DFT results

cubic MgFeCo2 (Fm-3m) by EAM (force field) (remark: without LO-TO splitting) → highest-frequency Γ mode without LO–TO splitting 395 1/cm
hexagonal Zr3Si3N8 (P-6) by RPBE (remark: doubtful: it includes the strain energy of another functional's geometry) → formation enthalpy -0.89 eV atom⁻¹
Na2CdSnSe4 (C2/m), -0.75% biaxial strain in the (010) plane by GGA-PBEsol → atomic volume 23.5 Å^3/atom
monoclinic Ti3Hf2B2C3 (Cm), -0.5% isotropic strain within the (010) plane by GGA-PBE → atomic volume 11.7 Å^3/atom
CaHg2ZrS4 (Pc) by GGA-PBE → calculated direct band gap 1.071 eV
monoclinic Al3GaZn2O8 (Cm), (100) biaxial strain, ε_∥ = +2.4%, ε_⊥ = 0 by GGA-PBEsol → effective mass of electrons 0.28 mₑ
monoclinic Ni2Ti2HfSi3 (Pm), +1% isotropic strain within the (001) plane by GGA-PBEsol → atomic volume 14.2 Å^3/atom
tetragonal TaScSrBaO6 (P42/mmc) by GGA-PBEsol (remark: doubtful) → hole effective mass m_h* harmonically averaged over directions 1.253 mₑ
calcite CaCO3 by HSE06@PBE → calculated direct band gap 7.344 eV
theta-Ga2Cu (P4/mmm), uniaxial ε_[110] = +1.5%, ε_⊥ = 0 by GGA-PBE → DOS near E_F (about ±0.2 eV) 0.277 states/eV per atom, mean carrier speed at the Fermi energy 10.81 10⁵ m/s, strain energy E_s 1.407 meV/atom, tension-positive uniaxial stress 1.896 GPa
MnS2 (Pnnm) by GGA-PBEsol (remark: not the ground state) → a 4.626 Å, unit-cell parameter b 5.476 Å, lattice parameter c 3.177 Å, volumetric mass density 4.913 g/cm3, mean nearest-neighbor separation 2.206 Å, minimum nearest-neighbour distance for Mn 2.206 Å; vs experimental value: MnS2 (Pa-3): density = 3.463 g/cm³ (specific gravity relative to water)
hexagonal CuAuCs6O2 (P-6m2), -0.5% isotropic strain within the (0001) plane by GGA-PBEsol → atomic volume 35.7 Å^3/atom
monoclinic Ge2SbPO (Cm), -0.75% isotropic strain within the (100) plane by GGA-PBEsol → atomic volume 21.5 Å^3/atom
face-centered cubic Pd by SCAN → DOS near E_F (about ±0.2 eV) 2.020 states/eV per atom, mean carrier speed at the Fermi energy 2.979 10⁵ m/s
HGaO2 (P213) by r2SCAN+rVV10 (remark: doubtful: it includes the strain energy of another functional's geometry) → energy relative to the Pmn21 phase 96.79 meV/atom
L12 Au3Cu by GGA-PBE → mean carrier speed at the Fermi energy 9.019 10⁵ m/s
monoclinic NbTa2TiC4 (C2/m), +2% uniaxial deformation along [100] by AM05 → calculated bandgap 0.00 eV
hexagonal Cu3Ge (P-6m2), +0.75% isotropic strain within the (0001) plane by GGA-PBE → atomic volume 13.7 Å^3/atom
orthorhombic MgSiSb2 (Pna21) by PET-OMAD-S (machine-learned potential) → atomic volume 29.9 Å^3/atom
rhombohedral GaIn2ScO6 (R3), -1% uniaxial deformation along [1-100] by LDA (remark: doubtful) → hole effective mass m_h* harmonically averaged over directions 1.880 mₑ
β-GaSe (P63/mmc), -2.4% biaxial strain in the (0001) plane by PBEsol+D3(BJ) → hole effective mass m_h* harmonically averaged over directions 0.259 mₑ; vs experimental value: unstrained GaSe (hexagonal, P63/mmc): hole mass = 0.2 m_e (along c)
hcp Ru, (11-20) biaxial strain, ε_∥ = -3.6%, ε_⊥ = 0 by MACE-MPA-0 (machine-learned potential) → strain energy E_s 109.6 meV/atom, average in-plane stress (σ_xx + σ_yy)/2 (tensile > 0) -38.39 GPa
anti-PbCl2-type Cs2Se, relaxed from P21/c by GGA-PBE (remark: doubtful: it includes the strain energy of another functional's geometry) → energy relative to the Fdd2 phase -62.78 meV/atom
trigonal WTeReSe9 (P3m1) by r²SCAN (remark: doubtful: it includes the strain energy of another functional's geometry) → formation enthalpy 0.16 eV atom⁻¹